formula  case  method  remark  result
surface reaction Al(iPr-amd)(CH3)2(ads) → Al(CH3)2(ads) + iPr-amd(ads) on NiAl(110) (Al/Ni termination)  iPr-amd: N,N'-diisopropylacetamidinate  harmonic transition-state theory on optB88-vdW//rev-vdW-DF2  the same calculation in rev-vdW-DF2 missed its lab check on barriers  log10 of the reactive sticking coefficient at 300 °C -0.6
the reaction Si3H8* → SiH3SiH2SiH2* + H* on Si-terminated C54-TiSi2(111) precovered with 5.9 I per nm²  1.36 nm² cell  harmonic transition-state theory on rev-vdW-DF2  this method missed its lab check on clean surfaces' barriers; the layer has a lower arrangement that the search missed; the layer rearranges into a higher form than its reference, and a lower one may exist; any barrier to entering the layer is left out  log10 of the reactive sticking coefficient at 300 °C, neglecting site blocking by the layer -6.6
Si2Cl6* → SiCl2SiCl3* + Cl* on the Ni-terminated (100) surface of δ-Ni2Si (b < a < c setting) with 1.9 PF3/nm² preadsorbed  simulation cell of 1.05 nm² in the surface plane  harmonic transition-state theory on rev-vdW-DF2  this method missed its lab check on clean surfaces' barriers; any barrier to entering the layer is left out; may be too fast, as any rise to the separated fragments isn't counted  log10 of the reactive sticking coefficient at 300 °C, neglecting site blocking by the layer -0.1
reaction Rh(C2H4)2(Cp)* → Rh(C2H4)(Cp)* + C2H4* on Rh(111) precovered with 7.6 CO per nm²  simulation cell of 1.57 nm² in the surface plane  harmonic transition-state theory on r2SCAN+rVV10//rev-vdW-DF2  the same calculation in rev-vdW-DF2 missed its lab check on clean surfaces' barriers; any barrier to entering the layer is left out; the slab's lower magnetic state isn't used; may be too fast, as any rise to the separated fragments isn't counted  log10 of the reactive sticking coefficient at 300 °C, neglecting site blocking by the layer -2.4